Calculated properties

- CdSc2SnO6 (space group R3, #146): SevenNet-l3i5 (machine-learned potential) volume 12.7 Å3/atom